First-principles data

| Compound | Case | Method | Remark | Result |
|---|---|---|---|---|
| O vacancy with added 2 H near the interface of SiO2 on Si(001) (model 3) | located in Si, interface 1 at a distance of 0.3 Å | HSE06 | one site in one model | net magnetic moment (spin only) in charge state 0 0.00 Bohr magnetons |
| Ge vacancy near the Al<sub>2</sub>O<sub>3</sub>/Ge(001) interface | in Ge, 3.3 Å from interface 1 (upper Ge(001) face in contact with Al<sub>2</sub>O<sub>3</sub>), site coordinated by 4 Ge | HSE06 | one site in one model; the defect moves or rebonds away from this site; its rebonding leaves an atom further out short of a bond; a charge may be bound only by the small cell | net magnetic moment (spin only) in charge state -1 1 Bohr magnetons; nearest Ge–Ge spacing across the vacancy for q = -1 2.58 Å; maximum on-site spin moment from Hirshfeld partitioning, on Ge, charge state -1 0.17 Bohr magnetons |
| Ga3-coordinated Se that takes the place of an N dangling-bond atom near the interface of SiO<sub>2</sub> deposited on polar-face GaN | 1.0 Å deep in GaN, interface 2, N-face (000-1) GaN/SiO<sub>2</sub> | HSE06 | one site in one model | net magnetic moment (spin only) in charge state +1 1 Bohr magnetons; shortest bond length of the Se atom, to Ga, charge state +1 2.421 Å; atomic charge of Se in the intrinsic atomic orbital basis, charge state +1 0.19 e; maximum on-site spin moment from Hirshfeld partitioning, on Se, charge state +1 0.37 Bohr magnetons |
| V_O+F near the SiO<sub>2</sub>/Si<sub>0.5</sub>Ge<sub>0.5</sub>(001) interface, with the Si<sub>0.5</sub>Ge<sub>0.5</sub> strained to Si | distance from interface 1 into the Si<sub>0.5</sub>Ge<sub>0.5</sub>: 0.3 Å | HSE06 | one site in one model | net magnetic moment (spin only) in charge state +1 0.00 Bohr magnetons; shortest bond length of the F atom, to Si, charge state +1 1.793 Å; atomic charge of F in the intrinsic atomic orbital basis, charge state +1 -0.46 e |
| interstitial Ni in a-Si:H with 10 at.% H | charge state q = 0, lowest-energy site per supercell, averaged over supercells | r2SCAN | a learned potential made the glass | net spin moment 0.0 Bohr magnetons |
| free-standing porous graphene (one hexagon of six atoms removed, all 6 edge atoms singly H-terminated) with one O<sub>2</sub> molecule on it | at the penetration transition state | HSE06-D3(BJ) on r2SCAN+rVV10 geometries | - | total magnetic moment 1.99 Bohr magnetons |
| V_O near the interface of orthorhombic HfO<sub>2</sub> with its (100) face on amorphous SiO<sub>2</sub> | depth 5.7 Å in o-HfO<sub>2</sub> (from interface 2), 3-fold Hf-coordinated site | HSE06 | one site in one model | net magnetic moment (spin only) in charge state -2 0.00 Bohr magnetons; nearest Hf–Hf spacing across the vacancy for q = -2 3.26 Å |
| oxygen interstitial close to the amorphous Al<sub>2</sub>O<sub>3</sub>/amorphous In<sub>3</sub>GaZn<sub>2</sub>O<sub>8</sub> interface | depth of 1.3 Å in amorphous Al<sub>2</sub>O<sub>3</sub> from interface 1, 2 O neighbor(s) in charge state +2, 3 Al neighbor(s) in charge state -2 | HSE06 | one site in one model; the defect moves or rebonds away from this site; its depth differs with its charge | net magnetic moment (spin only) in charge state -1 1 Bohr magnetons; shortest bond length of the O atom, to Al, charge state -1 1.742 Å; atomic charge of O in the intrinsic atomic orbital basis, charge state -1 -0.91 e; maximum on-site spin moment from Hirshfeld partitioning, on O, charge state -1 0.48 Bohr magnetons |
| interstitial O near the interface of SiO2 on the polar faces of 4H-SiC (model 3) | 0.7 Å into the amorphous SiO2 from interface 1, the Si face, (0001), of 4H-SiC against SiO2, bonded to 1 C + 1 Si at charge +2, bonded to 2 Si at charge -2 | HSE06 | one site in one model | net magnetic moment (spin only) in charge state 0 0.00 Bohr magnetons; shortest bond length of the O atom, to C, charge state 0 1.413 Å; atomic charge of O in the intrinsic atomic orbital basis, charge state 0 -0.60 e |
| O interstitial near the HfO<sub>2</sub>–Ge(001) interface | 1.1 Å into the Ge from interface 1, the upper (001) face of Ge against HfO2, bonded to 2 Ge at charge +2, bonded to 1 Ge + 1 Hf at charge -2 | HSE06 | one site in one model; its rebonding leaves an atom further out short of a bond; its depth differs with its charge | net magnetic moment (spin only) in charge state -1 1 Bohr magnetons; shortest bond length of the O atom, to Ge, charge state -1 1.738 Å; atomic charge of O in the intrinsic atomic orbital basis, charge state -1 -0.84 e; maximum on-site spin moment from Hirshfeld partitioning, on Ge, charge state -1 0.34 Bohr magnetons |
| silicon vacancy with 2 added hydrogen atoms near the interface of Si<sub>4</sub>O<sub>5</sub>N<sub>2</sub> on silicon(001) | located in Si, interface 1 at a distance of 1.0 Å | HSE06 | one site in one model | net magnetic moment (spin only) in charge state 0 0.00 Bohr magnetons |
| near-interfacial indium vacancy in the Al<sub>2</sub>O<sub>3</sub>/In<sub>0.5</sub>Ga<sub>0.5</sub>As(110) system | 2.6 Å deep in In<sub>0.5</sub>Ga<sub>0.5</sub>As at the lower interface 2, In<sub>0.5</sub>Ga<sub>0.5</sub>As(110)/Al<sub>2</sub>O<sub>3</sub>, 4 As neighbours | HSE06 | one site in one model | net magnetic moment (spin only) in charge state 0 1 Bohr magnetons; nearest As–As spacing across the vacancy for q = 0 2.46 Å; maximum on-site spin moment from Hirshfeld partitioning, on As, charge state 0 0.34 Bohr magnetons |
| H_i near the a-HfO<sub>2</sub>/1L-WSe<sub>2</sub> interface | site 0.4 Å deep in the WSe<sub>2</sub> monolayer from interface 2, bound to 1 O (charge +1) or to 1 Hf (charge -1) | HSE06+D3(BJ) | one site in one model | net magnetic moment (spin only) in charge state 0 1 Bohr magnetons; shortest bond length of the H atom, to Se, charge state 0 1.554 Å; atomic charge of H in the intrinsic atomic orbital basis, charge state 0 0.00 e; maximum on-site spin moment from Hirshfeld partitioning, on W, charge state 0 0.56 Bohr magnetons |
| C on Ga's site with added H near the interface of Al2O3 on GaN(0001) | 3.3 Å deep in GaN, interface 1, Ga-face (0001) GaN/Al<sub>2</sub>O<sub>3</sub> | HSE06 | one site in one model | net magnetic moment (spin only) in charge state 0 0.00 Bohr magnetons |
| Ge vacancy near the GeO<sub>2</sub>/Ge(001) interface | site with 1 Ge and 3 O neighbors in amorphous GeO<sub>2</sub>, 0.1 Å away from interface 2 | HSE06 | one site in one model; the defect moves or rebonds away from this site | net magnetic moment (spin only) in charge state -2 0.00 Bohr magnetons; shortest interatomic distance across the vacant site, O-Ge, for charge state q = -2 1.74 Å |
| interstitial H near the pseudomorphic In<sub>0.5</sub>Ga<sub>0.5</sub>As/InP(001) interface | 7.0 Å into InP from interface 1, bonded to 1 P in charge state +1 and to 1 In in charge state -1 | HSE06 | one site in one model; its depth differs with its charge | net magnetic moment (spin only) in charge state +1 0.00 Bohr magnetons; shortest bond length of the H atom, to P, charge state +1 1.417 Å; atomic charge of H in the intrinsic atomic orbital basis, charge state +1 -0.04 e |